According to DD-PBE0, fluorine incorporated in place of oxygen in a low-density amorphous InGaZnO4 network (mass density 5.24 g/cm³) (O site originally coordinated by two Ga at 1.84 and 1.84 Å and one Zn at 2.04 Å) (remark: a learned potential made the glass; not checked against measurements; one site in one model) has a Fermi level, counted upwards from the conduction band minimum, at which the ion takes two electrons and parts into a neutral O vacancy and a distant ion (charge +1) of -0.30 eV.